DFT results

r2SCAN predicts that a pair of substitutional rhodium (replacing copper) and interstitial hydrogen atoms in copper (Cu) [Fm-3m, cubic] (108-site supercell, pair separation 1.73 Å, 4 common host neighbors, H coordinated by 5 Cu) has a minimum H-Cu distance of 1.86 Å.